DFT results

| Formula | Space group | Case | Method | Result |
|---|---|---|---|---|
| trigonal Mo2Re2S7Se | P3m1, trigonal | - | LDA | near-Fermi-level density of states (DOS, window half-width ≈ 0.4 eV) 0.437 states/eV per atom |
| La2Ni8AlGa | P-6m2 | +6.75% shear strain between [1-100] and [0001] | PBE | near-Fermi-level density of states (DOS, window half-width ≈ 0.4 eV) 0.674 states/eV per atom |
| orthorhombic HfWTi2O8 | Pmm2, orthorhombic | +1.5% equibiaxial strain in (001) | PBEsol | near-Fermi-level density of states (DOS, window half-width ≈ 0.4 eV) 0.147 states/eV per atom; E_strained − E_unstrained 4.008 meV atom⁻¹; mean in-plane normal stress in the tension-positive convention 2.455 GPa |
| monoclinic PtPdSi2 | Pm, monoclinic | - | r²SCAN | near-Fermi-level density of states (DOS, window half-width ≈ 0.4 eV) 0.248 states/eV per atom |